Mg2Ti3Ta4N9(10-11) slab (R-3m)
functional: r²SCAN
surface energy σ: 2.22 J/m^2

Cu16InB15S32 (P-4)
functional: r²SCAN
K_0: 118 GPa

CaCu2Te2 (P-3m1)
functional: r2SCAN+rVV10
net magnetic moment μ: 0.00 μ_B/atom

Cd2AlAsCl4 (I41/a)
functional: r2SCAN+rVV10
V/N: 26.4 Å3/atom

K2TlIn3O6 (C2/m)
functional: r²SCAN
shear modulus: 51 GPa
modulus of elasticity: 131 GPa

BaPbSe2 (Fd-3m)
functional: HSE06
calculated energy band gap: 2.64 eV

fergusonite LaNbO4 (C2/c)
functional: r2SCAN+rVV10
density ρ: 5.94 g/cm3
ΔE vs. competing phases: -84 meV/atom
cohesion energy: 7.20 eV atom⁻¹
measured: density = 5.906 g/cm³ (monoclinic, powder, X-ray density, XRD unit cell)

YCuSb(11-20) slab (P-6m2)
functional: r²SCAN
remark: perhaps lowered by a distortion
surface energy σ: 1.16 J/m^2

Sc2CCl2 (R-3m)
functional: r2SCAN+rVV10
net magnetic moment μ: 0.00 μ_B/atom

NaSrCaInO4 (P2/c)
functional: HSE06
calculated E_g^dir: 4.37 eV
calculated E_g^SOC: 4.27 eV

MgZnGaS3Cl (P2/c)
functional: r2SCAN+U, scaled to measurement
photoluminescence (PL) emission energy of divalent manganese from r2SCAN with a Hubbard U correction: 1.68 eV

Ta4Rh9Pt7 (Pm), (11-1) surface
functional: r²SCAN
surface energy σ: 2.29 J/m^2

Nb2WO8 (Pmn21)
functional: r²SCAN
V/N: 14.0 Å3/atom

Se3S(101) slab (C2)
functional: r2SCAN+rVV10
surface energy σ: 0.21 J/m^2

BaSrPt2O6 (P31m)
functional: r²SCAN
V/N: 14.8 Å3/atom

Hf3HgB4Bi (P3m1)
functional: PBEsol
density ρ: 12.73 g/cm3
ΔE vs. competing phases: 58 meV/atom
total density of states (TDOS) at E_F: 0.43 per eV per atom